Compound	Case	Method	Remark	ΔE$_{ads}$ for the molecularly adsorbed state (negative = stable) [eV]
a-SiO$_2$ (4.1 OH/nm²)	(2,4-dimethylpentadienyl)(ethylcyclopentadienyl)ruthenium adsorbed, supercell area of 1.45 nm²	optB88-vdW//r²SCAN+rVV10	not checked against measurements; one patch of a glass that a learned potential made; the slab has a lower form	-1.44